First-principles data

We ran r²SCAN on substitutional Al on the Ga site (Al_Ga) in GaZnTi6 (Pm-3) (1 out of 4) and found that its DOS near EF (about ±0.4 eV) is 1.089 states/eV per atom.

When the (010) surface of CaAg3Ga3 (P21/m) (8.7 Å film) is calculated with PBEsol (remark: doubtful), the DOS near EF (about ±0.2 eV) is 0.417 states/eV per atom.

When a (100)-oriented surface of Co2ErSi2 (I4/mmm) (film thickness 3.8 Å) is calculated with r²SCAN, the DOS near EF (about ±0.2 eV) is 0.951 states/eV per atom, the spin polarization around the Fermi energy is -35.38 % and the max. atomic spin moment ms is 2.737 μ_B.

When ZnLiRbO2 (I-4m2) is calculated with r²SCAN, the calculated band gap is 2.87 eV.

When a neutral Ne interstitial in Y2Zn3Ge (Fmmm) (36-atom cell, from the pure elements) is calculated with optPBE-vdW (remark: doubtful: it includes the strain energy of another functional's geometry), the ΔEf is 2.81 eV.

When the (110) surface of Hf4CuZn (P4/mmm) (8.9 Å film) is calculated with r²SCAN, the surface formation energy is 2.07 J/m^2.

When a (110)-oriented surface of Pd3Ca2 (Cmce) (film thickness 7.0 Å) is calculated with MS-PBEl, the vacuum work function is 3.47 eV.

We ran HSE06 on a (10-10)-oriented surface of Ga2Ni3Mn (P-3m1) (film thickness 10.5 Å) (remark: doubtful: it includes the strain energy of another functional's geometry) and found that its surface formation energy is 1.65 J/m^2.

When the (100) surface of WPtCu (P4/nmm) (5.5 Å film) is calculated with HSE06, the calculated band gap is 0.00 eV.

We ran BEEF-vdW on Ag2CuNi4Co5 (Cm) (remark: doubtful: it includes the strain energy of another functional's geometry) and found that its excess enthalpy over a mechanical mixture of Cm Co5Ni4Cu3 and Cm Co5Ni4Ag3 is 33.68 meV atom⁻¹.

We ran HSE06 on a (001)-oriented surface of Ni6PdFe2 (C2/m) (film thickness 14.3 Å) (remark: doubtful: it includes the strain energy of another functional's geometry) and found that its surface formation energy is 2.26 J/m^2.

We ran PBEsol on substitutional Ti on the Sc site (Ti_Sc) (site 2 of 3) in B-type scandium(III) oxide (1 out of 18) and found that its substitution energy E_sub is 2.11 eV.

We ran vdW-DF-C09 on a (110)-oriented surface of In3NP2 (Cmc21) (film thickness 11.5 Å) and found that its calculated band gap is 0.77 eV.

We ran HSEsol on the (101) surface of BaMn2Bi2 (I4/mmm) (8.6 Å film) (remark: not the ground state) and found that its calculated band gap is 0.00 eV.

We ran HSE06 on a (100)-oriented surface of GaCu2Pt5 (Pbam) (film thickness 13.4 Å) (remark: doubtful: it includes the strain energy of another functional's geometry) and found that its surface formation energy is 1.90 J/m^2.

We ran optB88-vdW on neutral interstitial Cu (Cu_i) in CuNbSe2 (P63mc) (32-atom supercell, referenced to the pure elements) (remark: doubtful: it includes the strain energy of another functional's geometry) and found that its ΔEf is 1.83 eV.

As measured, bulk NbO2 (I41/a) has a band gap of 0.88 eV. We ran HSE06 on the (001) surface of NbO2 (P21/c) (10.1 Å film) and found that its calculated band gap is 1.36 eV.

We ran PBEsol on a neutral vacant Te site (Va_Te) (site 1 of 2) in a sheet of copper aluminium ditelluride (CuAlTe2) (supercell size: 36 atoms) and found that its IP is 4.58 eV.

When a (110)-oriented surface of Ni3Ir (P4/mmm) (film thickness 7.3 Å) is calculated with r²SCAN, the surface formation energy is 2.52 J/m^2.

We ran r2SCAN+SOC on a (110)-oriented surface of In2K3Br5 (I4/mmm) (film thickness 6.5 Å) (remark: doubtful: it includes the strain energy of another functional's geometry) and found that its surface formation energy is 0.09 J/m^2.

We ran r2SCAN+D4 on AuSr6Ba2 (Fm-3m) and found that its DOS near EF (about ±0.4 eV) is 1.137 states/eV per atom.

We ran SevenNet-0 (machine-learned potential) on a (001)-oriented surface of AuMgSr (Pnma) (film thickness 13.4 Å) and found that its surface formation energy is 0.41 J/m^2.

We ran SevenNet-l3i5 (machine-learned potential) on RuCoW8Ta10 (I4/mmm) and found that its polycrystalline shear modulus in the Voigt-Reuss-Hill approximation is 54.02 GPa, its E_Hill is 151.4 GPa, its maximum zone-centre phonon frequency ω_max of the modelled cell is 173.6 1/cm, its excess enthalpy over a mechanical mixture of P4/mmm Ta5W4Ru and P4/mmm Ta5W4Co is -0.278 meV atom⁻¹, its νH is 0.401 and its aggregate compressional wave velocity VP is 4.375 km/s.

We ran PET-OMat-S (machine-learned potential) on a neutral Sr-on-In antisite (Sr_In) in AlIn2MgSr (I-4m2) (25-atom supercell, referenced to the pure elements) and found that its ΔEf is 2.10 eV.

We ran HSE06 on Cu2CoLa8 (C2/m) and found that its DOS near EF (about ±0.4 eV) is 0.888 states/eV per atom.

When GaCuZnBeS4 (I-4) is calculated with PET-MAD-S 1.6+D3(BJ) (machine-learned potential), the transverse elastic wave velocity in the polycrystal is 3.179 km/s and the θD from elastic constants is 407.9 K.

We ran rVV10 on a neutral vacant Ti site (Va_Ti) (site 1 of 2) in Sn2Ti2TaSe10 (P3m1) (45-atom supercell, referenced to the pure elements) and found that its ΔEf is 4.43 eV.

We ran r2SCAN+D3(BJ)-ATM on Te substituting for I in NaH4O2I (P-1) (1 in 6) and found that its total magnetic moment per cell is 1 μ_B and its max. atomic spin moment ms is 0.413 μ_B.

When KHfO3 (C2/c) is calculated with SevenNet-l3i5 (machine-learned potential), the atomic volume is 17.2 Å3/atom.

We ran optB86b-vdW on a neutral In-on-Sb antisite (In_Sb) (site 1 of 3) in Al4In3As4Sb3 (Cm) (42-atom supercell, referenced to the pure elements) (remark: doubtful: it includes the strain energy of another functional's geometry) and found that its ΔEf is 1.89 eV.

We ran HISS on a (100)-oriented surface of GaPtV (I4mm) (film thickness 9.7 Å) and found that its vacuum work function is 4.34 eV.

We ran HSEsol+SOC on the (11-20) surface of BiGaTeO6 (P312) (7.8 Å film) and found that its CBM depth below vacuum is 4.58 eV.